First-principles data

crystal; space group; case; method; remark; result
Ir; #225; brittle cleavage along a (111) sheet of Al solutes occupying Ir lattice sites, Al areal density 3.91 nm⁻², i.e. 1 per 4 in-plane primitive cells, uncharged cell, interlayer spacing 2.22 Å at the cut; RPBE on rescaled r²SCAN geometries; not checked against measurements; "W_sep(with Al) − W_sep(pure) per Al atom for rigid cleavage 0.04 eV; maximum traction under rigid separation (estimated at the r2SCAN peak-traction opening) 36.1 GPa; peak traction change Δσ_max/σ_max,0 relative to the pure crystal (estimated at the r²SCAN peak opening) -3.2 %"
CoSi2; Fm-3m; cleavage through a sheet of Al on Si sites in the (111) plane, fluorite-type structure, 2.05 Al per nm² or 1 per 4 primitive cells of the plane, neutral cell, cut between atomic planes 1.53 Å apart, with Si outermost on both sides; r2SCAN; not checked against measurements; "W_sep(with Al) − W_sep(pure) per Al atom for rigid cleavage 0.12 eV; critical cleavage stress σ_c for rigid separation 29.9 GPa; relative shift of the maximum traction from the pure-crystal value -2.9 %"
Cu; #225; brittle cleavage along a (111) sheet of Al solutes occupying Cu lattice sites, Al areal density 6.03 nm⁻², i.e. 1 per 3 in-plane primitive cells, uncharged cell, interlayer spacing 2.06 Å at the cut; RPBE on rescaled r²SCAN geometries; not checked against measurements; "W_sep(with Al) − W_sep(pure) per Al atom for rigid cleavage -0.10 eV; maximum traction under rigid separation (estimated at the r2SCAN peak-traction opening) 17.0 GPa; peak traction change Δσ_max/σ_max,0 relative to the pure crystal (estimated at the r²SCAN peak opening) -1.9 %"